First-principles data

rutile SnO₂ (P4₂/mnm, tetragonal), N(O), electrically neutral, paramagnetic with 1 unpaired e⁻; DFT (r2SCAN); displacement of N from the lattice site 0.02 Å